Calculated properties

[PET-MAD-S 1.6+D3(BJ) (machine-learned potential)] lead mercury zinc sulfide PbHg2ZnS4 (space group Pmm2) (remark: doubtful: it relaxed to a cell whose proportions differ from the given one's by over 8%): Hill shear modulus = 8.86 GPa, isotropic Young's modulus in the Voigt–Reuss–Hill (VRH) scheme = 24.72 GPa, maximum zone-centre phonon frequency ω_max of the modelled cell = 326.6 cm⁻¹, Hill-averaged Poisson ratio = 0.395, aggregate compressional wave velocity VP = 2.766 km/s, polycrystalline shear wave velocity = 1.152 km/s
[SevenNet-0 (machine-learned potential)] Hf2NiAu intermetallic (space group P4mm): Hill shear modulus = 22.91 GPa, isotropic Young's modulus in the Voigt–Reuss–Hill (VRH) scheme = 65.76 GPa, elastic stiffness constant C11 = 207.8 GPa, elastic stiffness constant C12 = 176.7 GPa, elastic stiffness constant C13 = 149.4 GPa, elastic stiffness constant C33 = 176.3 GPa
[MACE-MPA-0+D3(BJ) (machine-learned potential)] strontium scandium silver oxide Sr2ScAgO4 (space group P4/mmm): Hill shear modulus = 29.06 GPa, isotropic Young's modulus in the Voigt–Reuss–Hill (VRH) scheme = 78.83 GPa, elastic stiffness constant C11 = 197.7 GPa, elastic stiffness constant C12 = 34.79 GPa, elastic stiffness constant C13 = 36.72 GPa, elastic stiffness constant C33 = 212.6 GPa
[PET-OMAD-S (machine-learned potential)] Cu2Au3Sn intermetallic (space group C2/m): Hill shear modulus = 13.87 GPa, isotropic Young's modulus in the Voigt–Reuss–Hill (VRH) scheme = 40.00 GPa, maximum zone-centre phonon frequency ω_max of the modelled cell = 168.4 cm⁻¹, energy relative to the composition-weighted average of Cu5Sn and Au5Sn in their C2/m forms = -9.013 meV/atom, Hill-averaged Poisson ratio = 0.442, aggregate compressional wave velocity VP = 3.048 km/s
[PET-MAD-S 1.6 (machine-learned potential)] strontium hafnium selenide (space group P-1): Hill shear modulus = 16.79 GPa, isotropic Young's modulus in the Voigt–Reuss–Hill (VRH) scheme = 42.75 GPa, Hill-averaged Poisson ratio = 0.273, aggregate compressional wave velocity VP = 3.015 km/s, polycrystalline shear wave velocity = 1.684 km/s, θD from elastic constants = 183.3 K
[PET-OMat-S (machine-learned potential)] niobium tungsten silicide Nb2WSi6 (space group C222): Hill shear modulus = 131.9 GPa, isotropic Young's modulus in the Voigt–Reuss–Hill (VRH) scheme = 320.4 GPa, Hill-averaged Poisson ratio = 0.214, aggregate compressional wave velocity VP = 7.250 km/s, polycrystalline shear wave velocity = 4.372 km/s, θD from elastic constants = 591.8 K
[PET-MAD-S 1.6 (machine-learned potential)] Pb2SrS3 (space group Immm): Hill shear modulus = 30.27 GPa, isotropic Young's modulus in the Voigt–Reuss–Hill (VRH) scheme = 76.43 GPa, Hill-averaged Poisson ratio = 0.262, aggregate compressional wave velocity VP = 3.922 km/s, polycrystalline shear wave velocity = 2.226 km/s, θD from elastic constants = 245.3 K
[SevenNet-0 (machine-learned potential)] beryllium mercury zinc telluride Be2HgZnTe4 (space group P3m1): Hill shear modulus = 13.94 GPa, isotropic Young's modulus in the Voigt–Reuss–Hill (VRH) scheme = 37.99 GPa, elastic stiffness constant C11 = 64.07 GPa, elastic stiffness constant C12 = 38.13 GPa, elastic stiffness constant C13 = 32.44 GPa, elastic stiffness constant C33 = 83.21 GPa
[MACE-MPA-0 (machine-learned potential)] scandium lanthanum bismuth oxide Sc4LaBi3O12 (space group P1): Hill shear modulus = 58.51 GPa, isotropic Young's modulus in the Voigt–Reuss–Hill (VRH) scheme = 147.2 GPa, maximum zone-centre phonon frequency ω_max of the modelled cell = 646.4 cm⁻¹, energy relative to the composition-weighted average of ScBiO3 and ScLaO3 in their Cc forms = 6.501 meV/atom, Hill-averaged Poisson ratio = 0.258, aggregate compressional wave velocity VP = 5.194 km/s
[MACE-MPA-0 (machine-learned potential)] Na3Ag2AuC6 (space group C2/m): Hill shear modulus = 17.12 GPa, isotropic Young's modulus in the Voigt–Reuss–Hill (VRH) scheme = 44.89 GPa, maximum zone-centre phonon frequency ω_max of the modelled cell = 1939 cm⁻¹, energy relative to the composition-weighted average of NaAgC2 and NaAuC2 in their P4/mmm forms = -0.125 meV/atom, Hill-averaged Poisson ratio = 0.311, aggregate compressional wave velocity VP = 3.946 km/s
[LDA] Sn4SSeTe2 (space group R-3m): Hill shear modulus = 34.19 GPa, isotropic Young's modulus in the Voigt–Reuss–Hill (VRH) scheme = 84.91 GPa, elastic stiffness constant C11 = 99.36 GPa, elastic stiffness constant C12 = 27.33 GPa, elastic stiffness constant C13 = 40.52 GPa, elastic stiffness constant C33 = 78.33 GPa
[SevenNet-0 (machine-learned potential)] OsP4 (space group C2221): Hill shear modulus = 35.00 GPa, isotropic Young's modulus in the Voigt–Reuss–Hill (VRH) scheme = 97.79 GPa, Hill-averaged Poisson ratio = 0.397, aggregate compressional wave velocity VP = 5.562 km/s, polycrystalline shear wave velocity = 2.300 km/s, θD from elastic constants = 309.0 K